Simulation summary

HSE06-D3(BJ)//r²SCAN+rVV10 predicts that the reaction Zn-O-H* + LaCp3 → Zn-O-La(C5H5)2* + CpH (next cycle's ligand exchange; following O-H* + ZnMe2 → O-ZnMe* + CH4 and then O-ZnMe* + H2O → O-Zn(OH)* + CH4; the grafted Zn is bonded to one O and one OH of the surface) on α-cristobalite SiO2(101) with 4.9 single silanols per nm² (1.63 nm² cell) (remark: not checked against measurements; includes a rearrangement of the surface; other bonds change too) has an E(pre-reaction complex) − E(surface) − E(gas-phase reactant) of -1.67 eV.
rev-vdW-DF2//r²SCAN+rVV10 gives the etch step (*Ge)2(*GeH)Ge(CH3) + H2O(g) → (*Ge)2Ge(CH3)(OH) + *GeH2 (H2O breaking the Ge-Ge dimer bond) on H-Ge(100) surface (2×1, 1 H on each dimer atom) (1.28 nm² surface cell) (remark: not checked against measurements) an E_ads = E(surface + reactant) − E(surface) − E(reactant) of -0.20 eV and a product energy relative to the separated reactants of 0.14 eV.